Task: estimate the DFT (r2SCAN) result for the (010) surface of B6CLi (space group Amm2, no. 38) (top layer Li, then 2 B).
Answer: surface energy 2.33 J/m2

Q: What does DFT (r2SCAN) give for the Ce_Hf + Hf_Ce antisite pair in CeHf3O8 (space group P1, no. 1) (charge: 0)?
A: The energy to exchange two nearby atoms is 0.15 eV.

Task: estimate the hybrid DFT (HSE06) result for the Si_Hf–Sc_Hf center in HfO2 (space group Pca2_1, no. 29) (remark: the host may rearrange around Sc_Hf–Si_Hf(+1)).
Answer: binding energy (positive if they attract) (Sc_Hf(0) + Si_Hf(+1) → Sc_Hf–Si_Hf(+1)) 0.26 eV

Q: What does r²SCAN+U give for the (10-11) surface of Mn2TiO6 (space group P-31m) (ending in O over O and Mn, from the bulk band edges)?
A: The electron affinity is 5.65 eV.